| formula | symmetry | functional | shortest In–Se distance [Å] | shortest Hg–Se distance [Å] | shortest In–Te distance [Å] |
|---|---|---|---|---|---|
| HgIn2Te3Se | P1 | r²SCAN+rVV10 | 2.61 | 2.72 | 2.80 |